DFT results

At the r²SCAN level, EuCuTeF in P4/nmm shows a mean Eu Bader volume of 19.2 Å^3, a mean Cu Bader volume of 14.8 Å^3, a mean Te Bader volume of 33.4 Å^3 and a mean F Bader volume of 13.5 Å^3. According to r²SCAN, the Nb-Zn-Al compound Nb2ZnAl3 in P63/mmc has a product of resistivity and electron mean free path along the least favourable axis of 22.2 ×10⁻¹⁶ Ω m². At the r²SCAN level, Pd15P2 (palladium phosphide) in R-3 shows a reflectance at a wavelength of 450 nm of 56 %, a reflectance at a wavelength of 550 nm of 61 %, a reflectance at a wavelength of 633 nm of 65 % and a reflectance at a wavelength of 650 nm of 65 %. At the r²SCAN level, Y4RhPt3 in Pmm2 shows an unscreened Drude plasma frequency ħω_p of 4.10 eV, a lowest principal unscreened plasma frequency of 2.93 eV, a lowest plasmon frequency of 11.73 eV, a solar-weighted absorptance of an optically thick sample of 45 %, a T_lum (film thickness 10 nm) of 25 % and a bandwidth of hyperbolic dispersion of 0.00 eV.